Simulation summary

Calculations on interstitial H near the interface of pseudomorphic Si on Si0.75Ge0.25(001) (8.2 Å into the Si0.75Ge0.25 from interface 1, bonded to 2 Si at charge +1, bonded to 1 Si at charge -1) with HISS (remark: one site in one model; the same calculation in HSE06 missed its lab check) yield a thermodynamic charge-state transition energy (+1/-1) from the valence band top of Si₀.₇₅Ge₀.₂₅ of 0.77 eV.
With r²SCAN, we obtain for a Si dangling bond (backed by two O and one Si) near the interface of SiO2 on Si0.75Ge0.25(110) strained to Si (1.4 Å into the amorphous SiO2 from interface 1) (remark: one site in one model; one charge is only metastable; the same calculation in HSE06 missed its lab check) a thermodynamic charge-state transition energy (0/-1) from the valence band top of Si₀.₇₅Ge₀.₂₅ of 0.96 eV.
Calculations on H at an interstitial site near the interface between HfO₂/SiO₂ and strained Si₀.₇₅Ge₀.₂₅(001) (in-plane lattice parameter of Si) (0.4 Å into the Si0.75Ge0.25 from interface 4, the lower (001) face of Si0.75Ge0.25 against SiO2, bonded to 2 Si at charge +1, bonded to 1 Si at charge -1) with r²SCAN (remark: one site in one model; one charge is only metastable; its depth differs with its charge; the same calculation in HSE06 missed its lab check) yield a thermodynamic charge-state transition energy (+1/-1) from the valence band top of Si₀.₇₅Ge₀.₂₅ of -0.28 eV and a thermodynamic charge-state transition energy (0/-1) from the valence band top of Si₀.₇₅Ge₀.₂₅ of -1.03 eV.